Calculated properties

crystal & space group & system & theory & remark & result \\
\hline
Sr₂HfBiO₆ & #14 & - & DFT (PBEsol) & - & density of states within about 0.4 eV of the Fermi energy 0.215 states/eV per atom \\
americium arsenide (AmAs) & No. 166 & - & DFT (r2SCAN) & not the ground state & density of states within about 0.4 eV of the Fermi energy 1.668 states/eV per atom; largest atomic spin magnetic moment 6.171 μB \\
C$_{12}$H$_{36}$Br$_2$P$_4$Tc & No. 121 & - & r²SCAN+rVV10 & - & density of states within about 0.4 eV of the Fermi energy 0.051 states/eV per atom; spin polarisation near the Fermi level -99.31 %; largest atomic spin magnetic moment 0.825 μB \\
intermetallic CoAu$_3$In$_3$Sn & No. 25 & ferromagnetic & DFT (r2SCAN) & - & density of states within about 0.4 eV of the Fermi energy 0.361 states/eV per atom; spin polarisation near the Fermi level -15.50 %; largest atomic spin magnetic moment 1.553 μB \\
vanadium titanium silicide (V$_2$Ti$_3$Si$_4$) & No. 14 & - & MS-PBEl & - & density of states within about 0.4 eV of the Fermi energy 0.470 states/eV per atom \\
Ca$_3$Ta$_2$O$_3$S$_4$ & No. 173 & - & DFT (PBEsol) & doubtful: the average over energy may be far from the value at the Fermi level itself, and can even change the other way & density of states within about 0.4 eV of the Fermi energy 0.274 states/eV per atom \\
La$_2$PdPtGa$_4$Al$_8$ & No. 139 & - & hybrid DFT (HSE06) & - & density of states within about 0.4 eV of the Fermi energy 0.180 states/eV per atom; shear modulus (VRH average) 53.14 GPa; Young's modulus (Voigt–Reuss–Hill average) 134.9 GPa; C11 147.6 GPa; C12 73.92 GPa; C13 67.38 GPa \\
chromium bismuth telluride (CrBi$_4$Te$_7$) & No. 12 & biaxial ε$_∥$ = +1.6%, (010) plane & DFT (LDA) & - & density of states within about 0.4 eV of the Fermi energy 0.300 states/eV per atom; spin polarisation near the Fermi level 41.74 %; largest atomic spin magnetic moment 3.191 μB \\
Hf3TiC2S2 & P3m1 & - & DFT (PBEsol) & - & density of states within about 0.4 eV of the Fermi energy 0.227 states/eV per atom \\
intermetallic CoPdAu$_2$In & No. 156 & uniaxial [0001] strain of +2%, laterally clamped & DFT (r2SCAN) & - & density of states within about 0.4 eV of the Fermi energy 0.470 states/eV per atom; largest atomic spin magnetic moment 2.141 μB; energy difference ΔE with respect to the unstrained lattice 3.898 meV atom⁻¹; uniaxial tensile stress (negative in compression) 3.090 GPa \\
vanadium copper telluride (VCuTe$_2$) & No. 11 & ++−− spin pattern & DFT (r2SCAN) & - & density of states within about 0.4 eV of the Fermi energy 0.408 states/eV per atom; largest atomic spin magnetic moment 2.002 μB; total energy difference ΔE relative to the FM-initialised state 77.99 meV per V atom \\
lithium magnesium yttrium sulfide (Li$_2$MgY$_3$S$_6$) & No. 12 & - & r²SCAN-L & doubtful: the cell isn't fully relaxed & density of states within about 0.4 eV of the Fermi energy 0.236 states/eV per atom \\